Computed values

| Compound | Symmetry | Theory | Remark | Formation energy [eV/atom] |
|---|---|---|---|---|
| SrPdP | P63/mmc | MACE-MPA-0 (machine-learned potential) | - | -1.01 |
| PbGeP2 | I-42d | DFT (r2SCAN) | - | 0.08 |
| Ti3WO8 | Immm | DFT (PBEsol) | doubtful | -2.81 |
| Cs3MoO3F3 | R3 | DFT (r2SCAN) | - | -2.69 |